Computed values

According to r2SCAN meta-GGA, Sc on Hf's site next to Sr on Hf's site in HfO2 (Pca21) (in its lowest form at each charge) (remark: the pair may not be bound; its two charges lie on unlike sites or axes; not checked against measurements) has a charge-state transition level (1−/3−) referenced to the VBM of 0.79 eV, a shift per unit pressure of the (-1/-3) defect level measured from the valence band edge, ET − EV of 9 meV/GPa and a d[EC − ε(-1/-3)]/dP of 2 meV/GPa. According to DD-r2SCAN, a defect pair of an Al-on-Si substitution and a C-on-Si antisite in 3C-silicon carbide (No. 216) (in its lowest form at each charge) (remark: not checked against measurements) has a charge-state transition level (1+/0) referenced to the VBM of 0.13 eV, a shift per unit pressure of the (+1/0) defect level measured from the valence band edge, ET − EV of -20 meV/GPa and a d[EC − ε(+1/0)]/dP of 18 meV/GPa.